Calculated properties

V6WAl intermetallic in Amm2
functional: r²SCAN
density of states at the Fermi level: 1.21 per eV per atom

Sr5Ca intermetallic in Amm2
functional: r²SCAN
density of states at the Fermi level: 0.48 per eV per atom